Computed values

Task: estimate the MACE-MPA-0 (machine-learned potential) result for Al3Mn2RhHf3 [P-62m, No. 189] (remark: doubtful: it relaxed to a cell whose proportions differ from the given one's by over 8%).
Answer: bulk modulus 114 GPa

Task: estimate the PBEsol result for Zn3NiTi8 [P4/mmm, No. 123].
Answer: bulk modulus 130 GPa

Task: estimate the HSE06 result for InNb2Ti [P42/mmc, No. 131].
Answer: bulk modulus 150 GPa

Q: What does PBEsol give for lutetium dicarbide [C2/m, No. 12]?
A: The bulk modulus is 128 GPa.

Q: What does MACE-MPA-0 (machine-learned potential) give for AgCa2Ge2 [C2/m, No. 12]?
A: The bulk modulus is 51 GPa.

Q: What does PET-MAD-S 1.6 (machine-learned potential) give for VRbN2 [Fd-3m, No. 227]?
A: The bulk modulus is 115 GPa.

Task: estimate the AM05 result for BaHSeBr [P63mc, No. 186].
Answer: bulk modulus 16 GPa

Task: estimate the HSE12 result for BiBaS3 [Pm-3m, No. 221].
Answer: bulk modulus 58 GPa

Q: What does MACE-MPA-0 (machine-learned potential) give for ordered Hf0.25Zr0.75O2 [P1, No. 1]?
A: The bulk modulus is 200 GPa.

Task: estimate the PET-MAD-S 1.6+D3(BJ) (machine-learned potential) result for SiCl3At [Pmn21, No. 31].
Answer: bulk modulus 6 GPa

Task: estimate the vdW-DF2 result for CuSr2LiO4 [P4/mmm, No. 123] (lattice parameters set to LiSr2AgO4 values).
Answer: bulk modulus 67 GPa

Task: estimate the PET-OMat-S (machine-learned potential) result for PdTeSe [Pmn21, No. 31].
Answer: bulk modulus 76 GPa

Task: estimate the PBEsol result for Ir8Ni [I4/mmm].
Answer: bulk modulus 366 GPa

Task: estimate the r2SCAN result for CuAg5 [P4/mmm, No. 123].
Answer: bulk modulus 110 GPa

Q: What does MACE-MPA-0 (machine-learned potential) give for TaCu5 [Cmmm] (on the lattice of TaRh5)?
A: The bulk modulus is 83 GPa.

Q: What does PBEsol give for ordered Ba0.75Ca0.25Te [P4/mmm, No. 123]?
A: The bulk modulus is 34 GPa.

Q: What does PBEsol give for ordered In0.5Ga0.5AlO3 [Cm, No. 8]?
A: The bulk modulus is 107 GPa.

Task: estimate the MACE-MPA-0 (machine-learned potential) result for CoIr4Ta3 [P4/mmm, No. 123].
Answer: bulk modulus 274 GPa

Task: estimate the PET-OMat-S (machine-learned potential) result for AlCoTi2 [I4/mmm, No. 139].
Answer: bulk modulus 129 GPa

Task: estimate the PBEsol result for Pd4La2P3 [I-4m2, No. 119].
Answer: bulk modulus 138 GPa

Task: estimate the r2SCAN result for Ag3Cr [Pm-3m, No. 221].
Answer: bulk modulus 98 GPa

Q: What does LDA give for Zn4FeHf5 [P4/mmm, No. 123]?
A: The bulk modulus is 145 GPa.

Task: estimate the MACE-MPA-0 (machine-learned potential) result for AlB4As5 [Imm2, No. 44].
Answer: bulk modulus 124 GPa

Task: estimate the SevenNet-0 (machine-learned potential) result for HfZr3VO10 [R3m].
Answer: bulk modulus 223 GPa